r²SCAN run on LaRhGa3 (Cmcm) finished: interband contribution to ε2 at 3 eV = 14, interband contribution to ε2 at 5 eV = 9.5
HSE run on SnY2S (R3m) finished: calculated Eg = 0.0 eV
r2SCAN+U+rVV10 run on CoAgCl4 (P2/c) finished: magnetic moment per atom = 0.0 μB per atom
r²SCAN run on Ag4TeO5 (C2/c) finished: O 2p electron count per atom (filled states) = 5.0, DOS-weighted average of E − E_VBM over occupied O 2p states = -3.63 eV
r²SCAN run on Rb2Pd3PtO6 (R-3m) finished: electron mass m* in the basal (ab) plane = 4.4 mₑ, conduction-band effective mass along c = 7.6 mₑ
r²SCAN run on Al8GaAu4La (I4/mmm) finished: plasma frequency ωp = 4.59 eV, root-mean-square Fermi velocity = 7.40 ×10⁵ m/s, ρ0λ product = 19.1 ×10⁻¹⁶ Ω m², minimum unscreened plasma frequency = 3.07 eV, ωp,max = 5.19 eV, product of bulk resistivity and mean free path (ρ0λ) along the optimal axis = 15.4 ×10⁻¹⁶ Ω m²
r2SCAN+rVV10 run on AuCs6H5 (C2/m) finished: average volume per atom = 34 Å³ per atom
r²SCAN run on SnInMn4C2 (P-6m2) finished: absolute local spin moment on C including SOC = 0.31 μ_B
r²SCAN run on MnZrHfSi2 (C2/m) (remark: metallic, and in good metals electrons carry most of the heat) finished: Pugh's ratio B/G = 1.43, vl = 5.89 km s⁻¹, transverse speed of sound = 3.54 km s⁻¹, mean sound velocity vm = 3.92 km s⁻¹, Debye temperature TD = 458 K, lower limit of lattice thermal conductivity = 1.1 W/(m K)
r²SCAN run on bismuthyl fluoride (Pnma) finished: n-type DOS effective mass = 0.90 mₑ, effective density of states for electrons at room temperature = 2.1e+19 cm⁻³, CB1–CB2 separation = 0.47 eV, effective mass of holes = 3.4 mₑ, m*_DOS,h = 5.2 mₑ, 300 K effective density of valence-band states NV = 2.9e+20 cm⁻³
r²SCAN run on Al2GdSi2 (P-3m1) finished: ħω_p (intraband, unscreened) = 4.43 eV, smallest principal Drude plasma energy ħω_p = 1.84 eV, lowest plasmon energy = 15.47 eV, solar absorptivity of the opaque material = 49 %, visible light transmission (VLT) through a 10 nm film = 25 %, spectral width of the hyperbolic regime = 0.21 eV
r²SCAN run on IrMnMoGe (F-43m) finished: ⟨q_Bader⟩(Mo) = 0.38 e, ⟨q_Bader⟩(Mn) = 0.66 e, ⟨q_Bader⟩(Ir) = -1.17 e, ⟨q_Bader⟩(Ge) = 0.13 e
r²SCAN run on LaYSc2S4 (P2/m) finished: visible light transmission (VLT) through a 10 nm film = 76 %, spectral width of the hyperbolic regime = 0.00 eV, mean imaginary part of the interband dielectric function from 800 to 2500 nm = 6.7
r2SCAN+rVV10 run on ErNa2SbTe4 (P2/m) finished: average volume per atom = 31 Å³ per atom
r²SCAN run on Ba2Zn6In (P-3m1) finished: reflectance at a wavelength of 450 nm = 65 %, reflectance at a wavelength of 550 nm = 63 %, reflectance at a wavelength of 633 nm = 69 %, reflectance at a wavelength of 650 nm = 69 %
r²SCAN run on U2PaNa3N6 (C2/m) finished: U 5f electron count per atom (filled states) = 2.7, DOS-weighted average of E − E_VBM over occupied U 5f states = -1.47 eV, N 2p electron count per atom (filled states) = 3.9, DOS-weighted average of E − E_VBM over occupied N 2p states = -2.82 eV
r2SCAN+U run on CrCs3O4 (C2) finished: 300 K effective density of valence-band states NV = 1.8e+20 cm⁻³, energy offset ΔE to the next same-spin valence band = 2.44 eV, energy distance to the opposite-spin VBM = 2.44 eV
r²SCAN run on In2MnIO8 (Cmmm) finished: mean Bader basin volume V_Bader of Mn = 8.7 Å^3, mean Bader basin volume V_Bader of In = 11.4 Å^3, mean Bader basin volume V_Bader of I = 8.5 Å^3, mean Bader basin volume V_Bader of O = 13.0 Å^3
r²SCAN run on Rh5LaGe2 (Immm) finished: Vzz(La) = -1.70 ×10²¹ V/m², η of the EFG at La = 0.83, La quadrupolar coupling constant CQ (absolute value) = 8.49 MHz, highest zero-field quadrupole resonance frequency of the La nuclei = 1.68 MHz, Vzz(Ge) = 7.29 ×10²¹ V/m², η of the EFG at Ge = 0.42
r²SCAN run on Co4HfP2 (P4_2/mnm) finished: N(EF) including spin-orbit coupling = 0.53 per eV per atom, SOC-corrected cohesive energy = 5.12 eV/atom
HSE run on CuKRbBr4 (P2_1/m) finished: calculated Eg = 1.8 eV
r²SCAN run on InCa6O8 (Fm-3m) finished: reflection dip wavelength λ_dip = 440 nm, R at the reflectance dip = 1 %
r2SCAN+rVV10 run on Sn2Se3S (Pmn2_1) finished: calculated direct gap Eg^dir = 0.96 eV, calculated band gap including spin-orbit coupling = 0.79 eV
r2SCAN+rVV10 shifted to the HSE06 gap run on Sb2Se (P1) finished: index of refraction at 43° to the b-axis for a wavelength of 589 nm = 3.07, index of refraction at 589 nm along a principal axis tilted 21° from a = 4.51, n at 589 nm along the indicatrix axis 14° from the crystallographic c axis = 5.15